First-principles data

PET-OMAD-S (machine-learned potential) gives Zr4Pt4SnGeSi2 (space group Pm) (-2.4% uniaxial strain along [001]) a V/N of 19.3 Å^3/atom.